Q: What does PBEsol ΔSCF on r2SCAN+rVV10 geometries give for a surface W atom (bonded to 2 O and 10 W, and to N of the adsorbate; 1.0 Å below the adsorbate-free surface's top heavy atom) beside the adsorbed product of the step Ti(NMe2)4 → Ti(NMe2)3* + NMe2* on W(110) surface with a 1/2 ML (2×1) oxygen overlayer in threefold sites (coverage 0.88 per nm²) (remark: its lab check passed, but had no case like this; the product may have lower forms)?
A: The E_B(W 4f7/2) (E_F = 0, calibrated to one experimental line) is 31.87 eV and the E_B(W 4f7/2) − E_B(substrate W 4f7/2) is 0.48 eV.

Q: What does LAK ΔSCF on r2SCAN geometries give for a W atom (bonded to 1 H at 1.89 Å, 1 O at 2.33 Å and 6 W at 2.67 to 3.22 Å; bonded to the added H; in the electrode's outer plane) at H on O's site (1.3 Å outside the electrode's outer plane) in a stack of a-HfO2 between two W(110) contacts (6.2 extra O/nm²) (remark: atoms' shifts narrowly missed their lab check; one small model of the interface; the stack has a lower, rebuilt form)?
A: The W 4f7/2 core-electron binding energy (CEBE) from the Fermi level, with one-line calibration to experiment is 31.21 eV and the shift in the tungsten 4f binding energy from its average in the interior of the electrode in the structure without the defect is 0.05 eV.